a free-standing HfO2 slab (parent phase: polar orthorhombic Pca21, orientation: (100), cation layers: 6) (top and bottom surfaces each with 2 NH replacing oxygen per 25 Å² cell, polar direction c) was studied in r2SCAN+rVV10 (remark: not checked against measurements; sensitive to the arrangement of H; the k-mesh can miss a band edge), where its mean ionization potential (IP) of the top and bottom surfaces equals 5.44 eV, its average electron affinity (EA) of the top and bottom surfaces equals 1.98 eV and its calculated Eg (counting any surface states) equals 3.5 eV.

Within HSE06 on r2SCAN+rVV10 geometries, a free-standing (001) slab of monoclinic (P21/c) Hf0.5Zr0.5O2 with 6 cation layers (alternating Hf/Zr layers, 1 × (3 O → 2 N) substitution per face per 27 Å² cell) (remark: this method missed its lab check; the k-mesh can miss a band edge) is found to have an ionisation potential from the bulk valence band maximum at the higher-vacuum-level face of 8.77 eV and an IP (bulk VBM, lower-vacuum-level side) of 8.66 eV.